First-principles data

| Formula | Space group | Case | Method | Result |
|---|---|---|---|---|
| YHfP2 | - | (11-20) film, about 8 Å thick (on the ordered crystal's own axes) | rev-vdW-DF2+U+SOC | density of states within about 0.2 eV of the Fermi energy 0.429 states/eV per atom |
| HfTiCN | Pmm2, no. 25 | neutral point defect Ti_Hf (next to 2 C and 4 N), periodic cell with 32 atoms | optB88-vdW | density of states within about 0.4 eV of the Fermi energy 0.303 states/eV per atom |